* gas-phase reaction SnMe3(iPr) → SnHMe3 + propene: PBE0-D3(BJ) (remark: not checked against measurements) reaction enthalpy at 298 K 102.3 kJ/mol, reaction entropy at 298 K and 1 bar 160 J/(mol K)